DFT results

When a Ga atom (neighbours O at 1.82, 1.83, 1.86 and 1.92 Å; nearest metal In at 2.97 Å; 4.2 Å from the defect) at an O vacancy (charge +1; the missing O was bonded to 1 In, 1 Ga and 1 Zn; nearest metals In at 1.7 Å, Zn at 1.9 Å, Ga at 2.7 Å, Zn at 2.9 Å and Zn at 3.6 Å) in amorphous InGaZnO4 of low density (4.75 g/cm³) is calculated with LAK on r2SCAN geometries (remark: a learned potential made the glass; this form is never the stable one in HSE06), the s-projected atomic spin population (PAW sphere) is 0.004 electrons, the on-site p spin magnetisation within the PAW radius is 0.004 electrons and the d-orbital spin population in the atom's PAW sphere is 0.001 electrons.

We ran r²SCAN on a Zn atom (neighbours O at 1.92, 1.93, 1.96 and 1.97 Å; nearest metal Zn at 2.79 Å; 3.03 Å from the defect) at interstitial H (charge 0; as H on metal; nearest metals Zn at 1.7 Å, Zn at 1.8 Å, Zn at 2.1 Å, Zn at 3.0 Å and Zn at 3.1 Å) in amorphous In-Zn oxide (In:Zn = 1:5) (remark: a learned potential made the glass; the structure isn't a minimum in HSE06; this form is never the stable one in HSE06) and found that its s-projected atomic spin population (PAW sphere) is -0.002 electrons, its on-site p spin magnetisation within the PAW radius is -0.003 electrons and its d-orbital spin population in the atom's PAW sphere is 0.012 electrons.

When an In atom (neighbours O at 2.03, 2.06, 2.10 and 2.16 Å; nearest metal Ga at 3.19 Å; 4.99 Å from the defect) at an O vacancy (charge +1; the missing O was bonded to 1 In and 2 Ga; nearest metals In at 1.9 Å, Ga at 1.9 Å, Ga at 2.3 Å, Ga at 3.1 Å and Ga at 3.7 Å) in amorphous In-Ga oxide (In:Ga = 1:2) is calculated with HSE06 on r2SCAN geometries (remark: a learned potential made the glass; this form is never the stable one in HSE06), the s-projected atomic spin population (PAW sphere) is 0.004 electrons, the on-site p spin magnetisation within the PAW radius is 0.004 electrons and the d-orbital spin population in the atom's PAW sphere is 0.001 electrons.

We ran HSE06 on r2SCAN geometries on a Ga atom (neighbours O at 1.85, 1.88, 1.88 and 1.94 Å; nearest metal Ga at 2.89 Å; 2.43 Å from the defect) at interstitial H (charge 0; as H on metal; nearest metals Zn at 1.8 Å, Ga at 2.4 Å, Ga at 2.6 Å, Ga at 3.1 Å and Ga at 3.3 Å) in amorphous InGaZnO_x (In/Ga/Zn molar ratio 1/3/2) (remark: a learned potential made the glass; this form is never the stable one in HSE06) and found that its s-projected atomic spin population (PAW sphere) is -0.002 electrons, its on-site p spin magnetisation within the PAW radius is -0.001 electrons and its d-orbital spin population in the atom's PAW sphere is 0.003 electrons.